{"formula": "amorphous InGaZnO4 (cooled at 270 K/ps)", "case": "O atom (bonded to 3 In and 1 Zn; 3.56 Å from the defect) at interstitial H (charge -1; as a hydroxyl; nearest metals In at 2.7 Å, In at 2.8 Å, Ga at 3.2 Å, In at 3.5 Å and Zn at 3.5 Å)", "xc": "r2SCAN", "remark": "not checked against measurements; a learned potential made the glass; it may ionize in a larger cell; metals trap two of the electrons, and in HSE06 such forms are almost never as stable as charge +1; without the cell's charged background, about 0.2 eV higher per unit of positive charge; with the core hole its sign may differ", "O 1s binding energy shift in the initial-state approximation, relative to the O mean in the pristine film [eV]": -0.08, "O 1s binding energy shift without final-state effects, relative to the same atom in the absence of the defect [eV]": -0.25}
{"formula": "surface reaction CH2CHCCH* → CH2CHCC* + H* on the Si-terminated PtSi(011) surface (axes b < a < c)", "xc": "rev-vdW-DF2", "remark": "this method missed its lab check", "forward activation barrier from the adsorbed reactant [eV]": 2.01, "transition-state energy referenced to the vapor-phase reactant [eV]": -0.86}